Calculated properties

At the RPBE on r2SCAN+rVV10 geometries level, a wurtzite Ga0.67Sc0.33N(0001) film sandwiched between V-terminated VN(111) electrodes under short-circuit conditions (8 cation planes across the film, ordered cation sublattice with zigzag chains of the minority species, film's in-plane lattice imposed on NaCl-type VN, no domain walls) (remark: the same calculation in r2SCAN+rVV10 missed its lab check; an interface reacted; rough, as the potential in the film isn't linear; includes any change in the interface's bonding) shows a change in electron Schottky barrier height on polarization reversal (P away from minus toward the electrode) of -0.02 eV. At the PBEsol with a finer k-mesh on r2SCAN+rVV10 geometries level, ferroelectric t-PbZr0.5Ti0.5O3(001) (P4mm) between (001)-oriented vanadium plates with no voltage across them (16 cation planes thick, ending in (Zr,Ti)O2 below and PbO above, ordered alloy, bcc V strained to fit the film, single domain, at the top electrode) (remark: the same calculation in r2SCAN+rVV10 missed its lab check; the electrode is strained by up to 5.3%; a band edge is near the Fermi level in r2SCAN+rVV10, so carriers may spill into the film; an interface reacted; carriers spilled into the film in r2SCAN+rVV10, so barriers and fields reflect a pinned band edge, not the interface; includes any change in the interface's bonding) shows a change in electron Schottky barrier height on polarization reversal (P away from minus toward the electrode) of 0.54 eV. At the RPBE on r2SCAN+rVV10 geometries level, a shorted capacitor of polar (Pca21) Hf0.5Zr0.5O2 (001) between O-ended IrO2(100) electrodes (8 cation planes thick, ordered alloy, rutile IrO2 strained to fit the film, abrupt single-domain model, polarization counted from cubic fluorite, with 1/2 O added and 1/2 H added for each outermost cation at its top interface, at the top electrode) (remark: the same calculation in r2SCAN+rVV10 missed its lab check; sensitive to spin; includes any change in the interface's bonding) shows a change in electron Schottky barrier height on polarization reversal (P away from minus toward the electrode) of 0.08 eV. According to RPBE on r2SCAN+rVV10 geometries, a shorted capacitor of wurtzite ZnO (0001) between O-ended IrO2(101) electrodes (8 cation planes thick, rutile IrO2 strained to fit the film, abrupt single-domain model) (remark: the same calculation in r2SCAN+rVV10 missed its lab check; sensitive to spin; a band edge is near the Fermi level in r2SCAN+rVV10, so carriers may spill into the film; includes any change in the interface's bonding) has a change in electron Schottky barrier height on polarization reversal (P away from minus toward the electrode) of 0.64 eV. According to RPBE on r2SCAN+rVV10 geometries, a shorted capacitor of polar (Pca21) ZrO2 (001) between Mo(110) electrodes (8 cation planes thick, bcc Mo strained to fit the film, abrupt single-domain model, polarization counted from cubic fluorite, with 1/2 F added for each outermost cation at its top interface, at the top electrode) (remark: the same calculation in r2SCAN+rVV10 missed its lab check; includes any change in the interface's bonding) has a change in electron Schottky barrier height on polarization reversal (P away from minus toward the electrode) of -0.10 eV. According to LDA on r2SCAN+rVV10 geometries, the ZrB2/o-HfO2/ZrB2 stack in short circuit ((001)-oriented Pca2_1 film, B-terminated (0001) electrodes) (t_FE = 8 cation layers, ZrB2 (AlB2 type) strained to the FE, abrupt interfaces, single domain, P referenced to Fm-3m fluorite) (remark: the same calculation in r2SCAN+rVV10 missed its lab check; includes any change in the interface's bonding) has a change in electron Schottky barrier height on polarization reversal (P away from minus toward the electrode) of -1.06 eV. At the TASK on r2SCAN+rVV10 geometries level, a shorted capacitor of polar (Pca21) HfO2 (111) between Ru(0001) electrodes (6 cation planes thick, hcp Ru strained to fit the film, abrupt single-domain model, polarization counted from cubic fluorite, with 1/2 F added for each outermost cation at its top interface, at the top electrode) (remark: the same calculation in r2SCAN+rVV10 missed its lab check; includes any change in the interface's bonding) shows a change in electron Schottky barrier height on polarization reversal (P away from minus toward the electrode) of 0.34 eV. At the r2SCAN+rVV10 level, a ferroelectric Pca2_1 Hf0.5Zr0.5O2(111) film sandwiched between Ru(0001) electrodes under short-circuit conditions (6 cation planes thick, ordered alloy, hcp Ru strained to fit the film, abrupt single-domain model, polarization counted from cubic fluorite, with Zn in place of all the outermost cations and 1 O removed for each outermost cation at its top interface, at the bottom electrode) (remark: this method missed its lab check; includes any change in the interface's bonding) shows a change in electron Schottky barrier height on polarization reversal (P away from minus toward the electrode) of -0.13 eV and a λ_eff of -0.018 Å.